{"compound": "tetragonal intermetallic Ti2NiAl8", "space_group": "P4/mmm, tetragonal", "method": "hybrid DFT (HSE06)", "bulk modulus [GPa]": 117}
{"compound": "cubic intermetallic SrLaAgIn", "space_group": "F-43m, cubic", "method": "WC", "density of states within about 0.2 eV of the Fermi level [states/eV per atom]": 0.731, "mean Fermi velocity [10⁵ m/s]": 4.148}
{"compound": "hexagonal intermetallic NiAl2", "space_group": "P-62m, hexagonal", "method": "MACE-MPA-0 (machine-learned potential)", "volume [Å³ per atom]": 13.3}
{"compound": "hexagonal NSY2", "space_group": "P6_3/mmc, hexagonal", "method": "PET-OMat-S (machine-learned potential)", "remark": "without LO-TO splitting", "highest zone-center phonon frequency [cm⁻¹]": 376}
{"compound": "tetragonal intermetallic Hf2ZnNi3Al2", "space_group": "P-4m2, tetragonal", "method": "PET-OMat-S (machine-learned potential)", "remark": "without LO-TO splitting", "highest zone-center phonon frequency [cm⁻¹]": 287}
{"compound": "InGa2AlSb4", "space_group": "Amm2", "system": "-3% biaxial strain in the (100) plane, other dimensions held", "method": "DFT (PBEsol)", "remark": "without LO-TO splitting", "highest zone-center phonon frequency [cm⁻¹]": 333}
{"compound": "SiC", "space_group": "P42/mnm", "system": "-1% uniaxial strain along [100]", "method": "GW (G0W0 from r2SCAN)", "calculated smallest direct gap [eV]": 3.932, "experiment": "unstrained SiC (cubic, F-43m): smallest direct gap 6.0 eV (300 K)"}
{"compound": "stibnite antimony sulfide", "method": "HSE12", "calculated band gap [eV]": 2.02, "experiment": "band gap 1.62 eV"}
{"compound": "cubic barium strontium iron sulfide BaSrFe2S6", "space_group": "Fm-3m, cubic", "method": "hybrid DFT (HSE06)", "net magnetic moment [μB per atom]": 0.95}
{"compound": "orthorhombic potassium sodium gold sulfide KNaAu2S2", "space_group": "Amm2, orthorhombic", "method": "MACE-MPA-0+D3(BJ) (machine-learned potential)", "formation energy [eV per atom]": -0.70}
{"compound": "orthorhombic intermetallic Sr3Ga2SnPb", "space_group": "Imm2, orthorhombic", "method": "PET-OMAD-S (machine-learned potential)", "bulk modulus [GPa]": 34}
{"compound": "orthorhombic ordered PtSi0.25Ge0.75", "space_group": "Pmm2, orthorhombic", "method": "DFT (PBEsol)", "volume [Å³ per atom]": 19.6}